Simulation summary

ScAl$_{3}$B$_{4}$O$_{12}$ (C2) / r2SCAN meta-GGA / bulk modulus: 239 GPa
Tc4Os3Al (C2/m) / r2SCAN meta-GGA / density: 14.65 g/cm³ / energy above competing phases: 57 meV/atom